DFT results

At the PBE0-D3(BJ)//ωB97X-D3(BJ) level, the gas-phase formation of Ta(CH3CH2O)I4 and HI from TaI5 and CH3CH2OH by protonolysis (remark: the same calculation in ωB97M-V missed its lab check on activation energies) shows an activation enthalpy at 298 K relative to the separated reactants on the singlet surface of -10.6 kJ/mol.